{"compound": "adsorbed SiHI3 on Si-terminated tetragonal MoSi2(112)", "method": "rev-vdW-DF2", "remark": "a pose with a barely broken bond is lower; some starts fell apart, so it may be short-lived", "maximum I–Si bond distance in the adsorbate [Å]": 2.49, "d(Si–H) in the adsorbate [Å]": 1.49}
{"compound": "SiH2I2 on the silicon-terminated (021) surface of C49-phase TiSi2 (lattice parameters a < c < b)", "method": "rev-vdW-DF2", "maximum I–Si bond distance in the adsorbate [Å]": 2.47, "d(Si–H) in the adsorbate [Å]": 1.49}
{"compound": "SiH2I2 adsorbed on Si-terminated CoSi2(111) precovered with 4.0 (Cp) per nm²", "system": "supercell area of 1.49 nm²", "method": "rev-vdW-DF2", "maximum I–Si bond distance in the adsorbate [Å]": 2.47, "maximum Si–H bond distance in the adsorbate [Å]": 1.49}